Simulation summary

Q: What does r2SCAN on r2SCAN+rVV10 geometries give for a surface O atom (bonded to 2 Zr, and to Zr of the adsorbate; 0.3 Å below the adsorbate-free surface's top heavy atom) beside the adsorbed product of the step O-H* + O-Zr(C5H5)(NMe2)2* → (O)2Zr(C5H5)(NMe2)* + HNMe2 (earlier: ZrCp(NMe2)3 binds at O-H and loses NMe2 as HNMe2) on hydroxylated monoclinic ZrO2(-111), with 4.5 bridging OH per nm² (coverage 0.75 per nm²) (remark: the product may have lower forms)?
A: The ground-state Bader charge of O is -1.29 e and the Bader charge of O with the core hole (hole charge included) is -0.80 e.

Task: estimate the PBEsol ΔSCF on r2SCAN+rVV10 geometries result for a W atom (in F4W; bonded to 4 F, and to 2 N of the surface) of reacted WF6 (split into F4W (on N) and 2 × F (on Si)) on bare β-Si3N4(10-10) (coverage 0.76 per nm²) (remark: not checked against measurements; other products may be lower; less sure, as electrons probably drifted into a level that the hole pulls down; less sure for a transition metal in a compound).
Answer: XPS chemical shift of W 4f7/2 vs. W bonded to 6 F in WF6(g) -3.74 eV

Q: What does LAK with a full core hole on r2SCAN geometries give for an O atom (of a hydroxyl; neighbours Ga at 1.92 Å (which has 5 O), In at 2.18 Å (5 O); H at 0.980 Å; 0.98 Å from the defect) at interstitial H (charge +1; as a hydroxyl; nearest metals Ga at 2.5 Å, In at 2.6 Å, Zn at 2.7 Å, Ga at 2.9 Å and Ga at 3.3 Å) in amorphous In-Ga-Zn oxide (In:Ga:Zn = 1:3:2) (1 eV broadening, energy scale calibrated to ZnO's measured peak) (remark: such values missed their lab check; a learned potential made the glass)?
A: The O K-edge XANES onset energy at σ = 0.25 Mb is 533.66 eV, the centre of gravity of the oxygen K-edge X-ray absorption spectrum over 528–548 eV is 539.37 eV, the photon energy of the 1st of 3 absorption maxima at the oxygen K edge is 536.4 eV, the O K-edge absorption peak energy (2nd of 3 peaks) is 539.3 eV and the O K-edge photoabsorption peak location (no. 3 of 3) is 543.3 eV.

Task: estimate the HSE result for Ta on Si's site in 4H-SiC [P63mc] (4H polytype, charge -1, spin 1, on the quasi-cubic site of Si, about C3v symmetry, nucleus: Si with 4 C at 1.84 to 1.92 Å, 2.89 Å from the atom with the most spin, mean of 3 alike) (remark: the isotropic part lacks core polarization).
Answer: eigenvalue of A(²⁹Si) closest to zero -25.7 MHz, median-magnitude eigenvalue of A(²⁹Si) -26.5 MHz and ²⁹Si HF tensor principal value Aii (largest in magnitude) -27.4 MHz

Q: What does transition-state theory on r2SCAN+rVV10 give for the reaction N-TiI3* + NH3 → N-TiI2(NH2)* + HI (co-reactant's ligand exchange; following N-H* + TiI4 → N-TiI3* + HI; the grafted Ti is bonded to one N and two NH of the surface) on TiN(111), with a full layer of NH in the places of the next N (0.93 nm² cell) (remark: this method missed its lab check on barriers; a higher saddle may lie on the way; the products lie above the transition state; the reference surface isn't in its lowest form)?
A: The log10 of the rate in s⁻¹ per unoccupied site for gas-phase reactant at 1 Torr crossing the barrier at 100 °C is -10.3, the log10 of the rate in s⁻¹ per unoccupied site for gas-phase reactant at 1 Torr crossing the barrier at 200 °C is -7.6, the log10 of the rate in s⁻¹ per unoccupied site for gas-phase reactant at 1 Torr crossing the barrier at 300 °C is -5.8, the log10 of the rate in s⁻¹ per unoccupied site for gas-phase reactant at 1 Torr crossing the barrier at 400 °C is -4.4, the log10 of the surface reaction rate constant in s⁻¹, starting from the adsorbed state, at 100 °C is -9.9 and the log10 of the surface reaction rate constant in s⁻¹, starting from the adsorbed state, at 200 °C is -5.2.

Task: estimate the HSE result for the complex formed by an oxygen vacancy and a fluorine-for-oxygen substitution in quartz (SiO2) [P3_221] (μ_tot(q = 0) = 1 μB, μ_tot(q = -1) = 0 μB, q = 0 in a metastable atomic configuration) (remark: it has rearranged away from the named sites; one vibration describes it poorly; such barriers missed their lab check, and real ones can be far lower).
Answer: classical barrier for electron capture at charge state 0 (configuration-coordinate diagram) 0.01 eV, Marcus electron-capture barrier, q = 0 0.04 eV and Eb (Marcus), hole capture, q = -1 0.18 eV

Task: estimate the r2SCAN on HSE06 geometries result for the complex formed by lithium at an interstitial site and a calcium-for-hafnium substitution in m-HfO2 (charge 0, spin 1/2, about C1 symmetry, nucleus: Li with 4 O at 1.88 to 1.99 Å, 1 Ca at 2.34 Å and 1 Hf at 2.61 Å, part of the defect, 3.93 Å from the atom with the most spin) (remark: this charge is never the stable one).
Answer: a_iso(⁷Li) -0.17 MHz, anisotropic ⁷Li hyperfine constant b (A∥ = a + 2b) 0.34 MHz, nuclear quadrupole coupling constant of lithium-7 -0.46 MHz and spin density integrated over the atom's Voronoi cell 0.000 electrons

Task: estimate the r²SCAN result for polar orthorhombic HfO2 (space group Pca2_1) with compensating V_O on 1.56% of O sites and La on 6.25% of cation sites, the dopants filling adjacent cation planes normal to the b axis in turn (Hf30La2O63 supercell, cell shape and volume relaxed to zero stress) (remark: not checked against measurements).
Answer: bulk modulus K (VRH) 198 GPa and shear modulus (Voigt–Reuss–Hill average) 104 GPa